We ran GGA-PBEsol on tetragonal Hf5CN4 (space group I4/m, #87) and found that its DOS within ~0.4 eV of EF is 0.277 states/eV per atom.